First-principles data

## BSH (P21/m), on the lattice of BSF
r²SCAN+D3(BJ) results
lowest Γ-point phonon frequency excluding acoustic modes (imaginary reported as negative): 75.08 cm⁻¹

## InBiCl6 (P312, #149)
BEEF-vdW results
lowest Γ-point phonon frequency excluding acoustic modes (imaginary reported as negative): 39.80 cm⁻¹

## Cu2Tl2Se3S (C2), at 4 GPa
DFT-LDA results
lowest Γ-point phonon frequency excluding acoustic modes (imaginary reported as negative): 41.73 cm⁻¹

## HfRhNiSn (F-43m)
HISS results
lowest Γ-point phonon frequency excluding acoustic modes (imaginary reported as negative): 60.52 cm⁻¹

## MgZnSe2 (Pmc2_1, #26)
r2SCAN meta-GGA results
lowest Γ-point phonon frequency excluding acoustic modes (imaginary reported as negative): 51.58 cm⁻¹
orientation-averaged phonon thermal conductivity at 300 K: 12.63 W/(m K)
average κL at 300 K (isotopically pure): 13.34 W/(m K)

## ZrPtNi4 (F-43m, #216)
HSE06 hybrid DFT results
lowest Γ-point phonon frequency excluding acoustic modes (imaginary reported as negative): 124.8 cm⁻¹

## 27R-SiC (R3m, #160), +1.5% axial strain in the [1-100] direction
non-SCC DFTB (tight binding) results
lowest Γ-point phonon frequency excluding acoustic modes (imaginary reported as negative): 100.5 cm⁻¹

## Ra2YMoO6 (Fm-3m, #225), -1.5% (001) biaxial strain
GGA-PBEsol results
lowest Γ-point phonon frequency excluding acoustic modes (imaginary reported as negative): 86.66 cm⁻¹